Computed values

We ran harmonic transition-state theory on r2SCAN+rVV10//rev-vdW-DF2 on the reaction COOH* → CO2* + H* on Mo(110) (remark: the same calculation in rev-vdW-DF2 missed its lab check on barriers) and found that its 200 °C forward rate constant, log10(k/s⁻¹) is 6.2, its 300 °C forward rate constant, log10(k/s⁻¹) is 7.3, its 400 °C forward rate constant, log10(k/s⁻¹) is 8.1 and its common logarithm of the rate constant of the back reaction in s⁻¹ per site, at 300 °C and unit coverages is -0.7.
We ran rev-vdW-DF2 on the surface reaction CH3C(C)CH_ads → CH3CC_ads + CH_ads on Al3Ti(110), Al termination (remark: not checked against measurements) and found that its ΔE of reaction with adsorbates at infinite separation is 0.60 eV.
When aluminum-doped tetragonal HfO2 (space group P42/nmc) with Al on 12.5% of its cation sites and compensating vacancies on 3.12% of its O sites (clamped to the polar phase's (001) plane at -2% biaxial strain, in its own lowest orientation, one quasi-random Hf28Al4O62 cell) is calculated with r2SCAN+rVV10 (remark: the tetragonal cell is distorted, and is tetragonal only on average), the V per cation is 32.71 Å^3 and the mean in-plane stress (tensile positive) is -2.3 GPa.
We ran CCSD(T) with measured sublimation enthalpies and rev-vdW-DF2's formation energy of the solid on the reaction 3 Mo(C6H6)2(g) + 1/2 Si2H6(g) → Mo3Si(s) + 6 C6H6(g) + 3/2 H2(g) and found that its ΔH_298K for the reaction is -6.53 eV.
We ran harmonic transition-state theory on RPBE//rev-vdW-DF2 on the reaction CHCC* → CH* + C2* on Si-terminated IrSi(011) (axes b < a < c) and found that its 200 °C forward rate constant, log10(k/s⁻¹) is -3.0, its 300 °C forward rate constant, log10(k/s⁻¹) is -0.2, its 400 °C forward rate constant, log10(k/s⁻¹) is 1.7 and its common logarithm of the rate constant of the back reaction in s⁻¹ per site, at 300 °C and unit coverages is 7.5.
When the H-O pair (H_i–O_i) in β-Ga2O3 (C2/m) (in its lowest form at each charge) is calculated with r²SCAN (remark: the pair may not be bound; not checked against measurements), the relaxation volume in charge state +2 with the Fermi level at the valence band maximum is 11.6 Å^3 and the V_rel (q = +2, EF = CBM) is 26.0 Å^3.
We ran rev-vdW-DF2 on r2SCAN+rVV10 geometries on the reaction Hf-O + CH3OH → Hf-OCH3 + H-O of one molecule with one Hf-O bond in amorphous HfO2 network (at one 2.17 Å bond picked as typical, with the attacked Hf bonded to 7 O, and the leaving O to 4 Hf at angles of 101°, 106° and 130° to the bond) (remark: barely checked against measurements; a learned potential made the glass; other bonds change too; probably about 0.2 eV too low, to judge by coupled cluster on molecules; the search is unsure in glasses with a metal; the attacked bond doesn't fully break; a higher saddle may lie on the way) and found that its activation barrier ΔE‡ referenced to the molecule's most stable precursor state at the bond is 0.95 eV.
We ran HSE on an N vacancy near the interface of Si3N4 on the polar faces of GaN (5.1 Å into the amorphous Si3N4 from interface 1, the Ga face, (0001), of GaN against Si3N4, at a site bonded to 3 Si) (remark: one site in one model) and found that its net magnetic moment (spin only) in charge state 0 is 1 μB, its shortest Si–Si internuclear distance across the vacancy with defect charge q = 0 is 2.30 Å and its largest local magnetic moment by Hirshfeld analysis, on Si, charge state 0 is 0.53 μB.
When one H2O molecule in amorphous SiO2 with one OH group per six Si atoms (Si36O75H6 model) (at one cell's bottleneck, in a ring of 7 Si and 7 O atoms, centred 2.04 Å from the nearest atom of the undisturbed glass, closest contact H to O 1.97 Å, at the transition state) is calculated with r2SCAN+rVV10 (remark: the glass is a bond-switching model), the harmonic vibrational frequency of the guest's highest mode with the glass atoms frozen is 3850 cm-1, the harmonic vibrational frequency of the guest's 2nd highest mode with the glass atoms frozen is 3750 cm-1, the harmonic wavenumber ν̃ of the 3rd highest guest mode in a rigid glass matrix is 1620 cm-1, the harmonic vibrational frequency of the guest's 4th highest mode with the glass atoms frozen is 500 cm-1, the harmonic vibrational frequency of the guest's 5th highest mode with the glass atoms frozen is 370 cm-1 and the harmonic vibrational frequency of the guest's 6th highest mode with the glass atoms frozen is 310 cm-1.
When the gas-phase dissociative electron attachment e⁻ + MgCl(OMe) → Mg(OMe) + Cl⁻ is calculated with B2GP-PLYP-D3(BJ)//ωB97X-D3(BJ) (remark: not checked against measurements), the thermochemical onset at 0 K is 1.21 eV.
When SiCl2 on Co/Si-terminated CoSi2(110) is calculated with optB88-vdW//rev-vdW-DF2 (remark: the same calculation in rev-vdW-DF2 missed its lab check on binding energies), the harmonic ΔG_ads at 200 °C, 10 Pa is -0.85 eV, the harmonic ΔG_ads at 300 °C, 10 Pa is -0.60 eV and the harmonic ΔG_ads at 400 °C, 10 Pa is -0.35 eV.
We ran PBEsol on r2SCAN geometries on Al at an interstitial site (Al_i) in Ta2C (P-3m1) (remark: not checked against measurements) and found that its solution energy of Al relative to bulk Al is 5.12 eV.
We ran r²SCAN on H bound to the Hf vacancy in HfN (Fm-3m) (H next to 1 N) and found that its shortest hydrogen-nitrogen distance is 1.04 Å, its d(H–nearest occupied ideal N site) is 1.10 Å and its H displacement from the center of the nearest Hf vacancy is 1.2 Å.
We ran RPBE//r2SCAN+rVV10 on 1,2,4-triazole adsorbed on bare Ru(0001) (1.01 nm² cell) (remark: not checked against measurements) and found that its ΔE_ads for the molecularly adsorbed state (negative = stable) is 0.17 eV.
We ran r²SCAN on an O atom (bonded to 1 Ga and 3 Zn; 2.64 Å from the defect) at interstitial H (charge -1; as a hydroxyl; nearest metals Zn at 2.4 Å, Zn at 2.4 Å, Zn at 2.6 Å, Zn at 2.7 Å and In at 2.7 Å) in amorphous In-Ga-Zn oxide (In:Ga:Zn = 1:3:6) (remark: not checked against measurements; a learned potential made the glass; it may ionize in a larger cell; metals trap two of the electrons, and in HSE06 such forms are almost never as stable as charge +1; without the cell's charged background, about 0.2 eV higher per unit of positive charge; with the core hole its sign may differ) and found that its initial-state oxygen 1s core-electron binding energy minus its mean value in the film without defects is 0.17 eV and its initial-state contribution to the O 1s binding energy shift, referenced to the same atom with no defect present is 0.02 eV.
When H at an interstitial site (H_i) in alpha-quartz SiO2 (in its lowest form at each charge) is calculated with r²SCAN (remark: not checked against measurements), the transition level (+/−) above Ev is 4.20 eV, the dε(+1/-1)/dP, referenced to the VBM is 54 meV/GPa and the d[EC − ε(+1/-1)]/dP is 39 meV/GPa.
When MgCp2 adsorbed on bare Cu(111) (coverage 1.14 per nm², intact) is calculated with rev-vdW-DF2 (remark: the same calculation in r2SCAN+rVV10 missed its lab check; partly dissociated, with a bond stretched by over 18%; at best metastable, as a reacted form is lower in r2SCAN+rVV10), the energy of adsorption, negative when adsorption is favorable is -0.74 eV.
We ran r²SCAN on a Zn atom (neighbours O at 1.90, 1.95 and 2.00 Å; nearest metal Zn at 2.85 Å; 2.21 Å from the defect) at an O vacancy (charge +1; the missing O was bonded to 2 Ga and 1 Zn; nearest metals Ga at 1.6 Å, Ga at 1.9 Å, Zn at 2.2 Å, Zn at 3.0 Å and Zn at 3.4 Å) in a-GaZnO (Ga:Zn = 1:5) (remark: not checked against measurements; a learned potential made the glass; the structure isn't a minimum in HSE06; the isotropic part lacks core polarization; this form is never the stable one in HSE06) and found that its Fermi contact term a_iso for ⁶⁷Zn is -6.0 MHz, its zinc-67 principal hyperfine parameter A of smallest magnitude is -2.3 MHz, its principal value of A(⁶⁷Zn) with the second-largest magnitude is -7.6 MHz and its largest-magnitude principal value of the ⁶⁷Zn hyperfine tensor is -8.2 MHz.
When an isolated Sr⁰–W⁰ atom pair (lowest electronic state found, relative to the separate atoms) is calculated with scalar-relativistic PBE0 (remark: not checked against measurements), the interaction energy at a separation of 0.35 Å is 9513.1 eV, the interaction energy at a separation of 0.4 Å is 6528.0 eV, the interaction energy at a separation of 0.45 Å is 4600.9 eV, the interaction energy at a separation of 0.5 Å is 3270.9 eV, the interaction energy at a separation of 0.6 Å is 1713.8 eV and the interaction energy at a separation of 0.7 Å is 973.6 eV.
We ran rev-vdW-DF2//r2SCAN+rVV10 on the reaction Mg (adatom) + Ga (top layer) → Mg (top layer) + Ga (adatom) (an adatom's exchange into the top layer) on clean GaAs(110) surface (1.35 nm² cell) (remark: not checked against measurements) and found that its activation energy Ea is 0.98 eV and its barrier for the reverse reaction is 0.85 eV.
When the Al-N pair (AlZr–NO) in monoclinic ZrO2 (charge +2, on the O site with 3 Zr at 2.05 to 2.16 Å, atom: Zr with 6 O at 2.03 to 2.25 Å and 1 N at 2.45 Å, 2.2 Å from the defect) is calculated with r²SCAN, the ground-state Bader charge of Zr is 2.61 e and the defect-induced change in the Bader charge on zirconium is -0.05 e.
We ran binary-encounter-Bethe (BEB) theory on Hartree-Fock orbitals with an ωB97M-V threshold on gaseous Ru(EtCp) (name: (ethylcyclopentadienyl)ruthenium) (remark: not checked against measurements; Hartree-Fock's electronic state may differ from DFT's) and found that its maximum total ionisation cross section by electron impact is 23.3 Å² and its electron energy E_max at peak ionization cross section is 72 eV.
When the first intermediate in the aqueous cleavage of the Si-O bond of Si(OH)2-O in the ring Si(OH)2O(SiH2O)3 (a cluster model of SiO2) by water (helped by H3PO4) (3 further explicit waters, etchant at 1 mol/L, associative path; at this point: adduct) is calculated with ωB97M-V/SMD//B3LYP-D4, the Si-O Wiberg bond order (bond to the leaving group) is 0.58, the IAO-derived charge of the silicon center is 1.86 e and the IAO charge on the leaving O is -1.02 e.
We ran rev-vdW-DF2//r2SCAN+rVV10 on the ligand transfer F* + AlCl(CH3)2 → Cl* + AlF(CH3)2, which hands Cl to a top Al atom (originally bonded to 5 F) on AlF3 in amorphous form (1.39 nm² cell) (remark: not checked against measurements; one site of one small amorphous model) and found that its initial-state adsorption energy E_ads (negative values indicate binding) is -1.84 eV, its energy of reaction between the separated reactants and the separated products is 0.08 eV, its final-state energy before desorption, relative to the separated reactants is -1.01 eV and its reaction energy of the product desorption step is 1.10 eV.
When the Al-vacancy pair (AlGa–VGa) in GaN (charge -1, spin 1, about C1 symmetry) is calculated with DD-PBE0 on HSE06 geometries, the total spin-up minus spin-down population of the Al atoms is 0.00 electrons, the total spin-up minus spin-down population of the Ga atoms is -0.02 electrons and the total spin-up minus spin-down population of the N atoms is 2.02 electrons.
When a 2-atom Ir cluster on bare α-MoO3(010) (unreacted with the surface) is calculated with r2SCAN+rVV10 (remark: this method missed its lab check; an atom lies within the surface), the energy of the heaped or upright form less the flat-lying form is 1.88 eV.
We ran DFT-LDA on polar orthorhombic (Pca21) Hf0.25Zr0.75O2 with uncompensated vacancies on 4.69% of the O sites (stress-free, one quasi-random Zr24Hf8O61 cell, single domain, axis 1 the long one and 3 along the polarization as counted from fluorite) (remark: not checked against measurements) and found that its d33 is -6.7 pm/V, its d31 is 0.3 pm/V, its d32 is -2.2 pm/V, its d15 is -1.7 pm/V, its d24 is 8.3 pm/V and its clamped-film piezoelectric coefficient d33,f along c is -7.42 pm/V.
When the reaction between adsorbed Al(N(CH3)2)3 and adsorbed RuCl4 yielding Al(N(CH3)2)3Cl and RuCl3 adsorbates on aluminum-terminated RuAl(100) is calculated with harmonic transition-state theory on rev-vdW-DF2 (remark: this method missed its lab check on barriers; a bond is so stretched that an adsorbate may be little more than its pieces; the barrier may be too low, as DFT didn't follow the whole path; only an estimate, as no saddle converged), the common logarithm of the rate constant of the back reaction in s⁻¹ per site, at 300 °C and unit coverages is 7.7.
When an O atom (bonded to 2 In and 1 Ga at 1.87 to 2.09 Å) in amorphous 2:3:1 indium-gallium-zinc oxide (defect-free, quenched sample 1) is calculated with LAK on r2SCAN geometries (remark: such values missed their lab check; a learned potential made the glass), the ¹⁷O quadrupolar coupling constant C_Q is 5.39 MHz.
We ran TASK on r2SCAN geometries on Ge-doped 4H-SiC (P6₃mc, 3.0×10²¹ cm⁻³, 6.25% of C sites substituted) (periodic array of neutral dopants, site beside 4 Si (hexagonal), at the undoped r2SCAN lattice, site symmetry 3m, no spin-orbit coupling) (remark: not checked against measurements; another form is close in energy, and other methods may prefer it) and found that its folding-corrected conduction band slope dE/dk relative to the undoped band's, at the energy one electron per dopant would fill up to is 0.93, its Bloch spectral weight of the unfolded CB where EF would lie if each dopant donated one electron is 76 %, its proportion of conduction-band wavefunction weight on Ge sites at EF assuming one electron per dopant is 5.3 % and its projection of the pristine host conduction band onto the atom the dopant replaces, at the Fermi energy assuming one electron per dopant is 1.5 %.
When tricarbonyl(2,3-dimethylbutadiene)ruthenium adsorbed on β-Si3N4(0001) with 6.0 F and 6.0 NH per nm² (coverage 0.67 per nm², intact) is calculated with RPBE-D3//r2SCAN+rVV10 (remark: not checked against measurements), the energy of adsorption, negative when adsorption is favorable is -0.54 eV.
We ran rev-vdW-DF2 on adsorbed H2 on Rh(111) with preadsorbed Cl at 4.0 atoms/nm² (1.01 nm² cell) (remark: this method missed its lab check on clean surfaces) and found that its Ead (negative = bound) is -0.34 eV.